Calculated properties

Compound, Case, Functional, Remark, Result
α-cristobalite SiO2(101) with 4.9 single silanols per nm², "etch step (*NH)2(*O)SiF + H2O(g) → (*NH)(*O)SiF(OH) + *NH2 (H2O breaking the Si-N back bond; NH in place of two of the site's O neighbours), 1.63 nm² cell", transition-state theory on ωB97M-V//r2SCAN+rVV10 with a CCSD(T) cluster correction, r2SCAN+rVV10 missed its lab check on barriers, "log10 of the rate of crossing the barrier in s⁻¹ (from the gas at 1 Torr, per free site, 25 °C) -14.6; log10 of the rate of crossing the barrier in s⁻¹ (from the gas at 1 Torr, per free site, 250 °C) -7.6; log10 of the rate of crossing the barrier in s⁻¹ (from the gas at 1 Torr, per free site, 600 °C) -3.8; log10 of the rate constant of crossing the barrier in s⁻¹ (from the adsorbed state, 25 °C) -12.5; log10 of the rate constant of crossing the barrier in s⁻¹ (from the adsorbed state, 250 °C) -2.0; log10 of the rate constant of crossing the barrier in s⁻¹ (from the adsorbed state, 600 °C) 3.6"
silicon (100) surface in the 2×1 reconstruction with one fluorine atom at each end of every dimer, "etch step (*Si)2SiF2 + HCl(g) → (*Si)SiClF2 + *SiH (HCl breaking the Si-Si back bond; once the site has reacted with 1 F2), 1.18 nm² cell", transition-state theory on HSE06-D3(BJ)//r2SCAN+rVV10, r2SCAN+rVV10 missed its lab check on barriers, "log10 of the rate of crossing the barrier in s⁻¹ (from the gas at 1 Torr, per free site, 25 °C) -23.9; log10 of the rate of crossing the barrier in s⁻¹ (from the gas at 1 Torr, per free site, 250 °C) -12.4; log10 of the rate of crossing the barrier in s⁻¹ (from the gas at 1 Torr, per free site, 600 °C) -6.1; log10 of the rate constant of crossing the barrier in s⁻¹ (from the adsorbed state, 25 °C) -17.5; log10 of the rate constant of crossing the barrier in s⁻¹ (from the adsorbed state, 250 °C) -4.9"
clean Ge(001)-(2×1) with a top layer of Si, "reaction SiH2Cl2(g) → SiH2Cl* + Cl* (dissociative adsorption; the two halves go to the two atoms of one dimer) at whichever two nearby dimer atoms give the lowest path (bare Si and bare Si), 2.56 nm² cell", transition-state theory on HSE06-D3(BJ)//r2SCAN+rVV10, r2SCAN+rVV10 missed its lab check on barriers, "log10 of the rate of crossing the barrier in s⁻¹ (from the gas at 1 Torr, per free site, 400 °C) 4.3; log10 of the rate of crossing the barrier in s⁻¹ (from the gas at 1 Torr, per free site, 500 °C) 3.9"